reaction cyclo[C(CH3)(NCH3)N(CH3)Si]* → SiN(C(CH3)(NCH3))(CH3)* on Ru(10-11)
functional: RPBE//rev-vdW-DF2
remark: not checked against measurements; a pose with a barely broken bond is lower
reaction energy (each species adsorbed separately): -0.19 eV